Computed values

Q: What does DFT-r2SCAN give for a Ga atom (with a share of the trapped electrons; neighbours O at 1.87, 1.90 and 1.91 Å; nearest metal Ga at 2.65 Å; 1.56 Å from the defect) at an O vacancy (charge 0; the missing O was bonded to 3 Ga; nearest metals Ga at 1.5 Å, Ga at 1.6 Å, Ga at 2.2 Å, Ga at 3.1 Å and Zn at 3.5 Å) in amorphous Ga-Zn oxide (Ga:Zn = 5:1) (remark: not checked against measurements; a learned potential made the glass; with the core hole its sign may differ)?
A: The initial-state Ga 1s binding-energy shift (relative to its element's mean in the defect-free film) is -0.54 eV and the initial-state Ga 1s binding-energy shift (relative to the same atom without the defect) is -0.10 eV.